Calculated properties

At the r2SCAN meta-GGA level, La2Sc2Sb3Te in R-3m shows a bulk modulus of 62 GPa.
At the r²SCAN+rVV10 level, InTe<sub>3</sub> in Im-3m shows a bulk modulus of 51 GPa.
According to r2SCAN meta-GGA, Pd<sub>2</sub>Zr<sub>4</sub>N in Fd-3m has a bulk modulus of 164 GPa.
According to r2SCAN meta-GGA, V3O4 in I4/mmm has a bulk modulus of 197 GPa.